formula  space group  method  lowest ω_opt(Γ) (< 0 if imaginary) [1/cm]
Co3GeHf2  P63/mmc  DFT (PBEsol)  54.26
La2PdAgGe2  P-6m2  SevenNet-l3i5 (machine-learned potential)  -34.19
In2SSe  P2/m  DFT (PBEsol)  37.67
WMoSSe3  Pmc21  MACE-MPA-0+D3(BJ) (machine-learned potential)  21.19